Compound  Case  Method  Remark  non-dissociative adsorption energy (negative if bound) [eV]
amorphous WO3 with 4.1 OH/nm² (model of the native oxide on W)  (2,4-dimethylpentadienyl)(ethylcyclopentadienyl)ruthenium adsorbed, A = 1.46 nm² per cell  r2SCAN+rVV10  not checked against measurements; one patch of a glass that a learned potential made  -1.10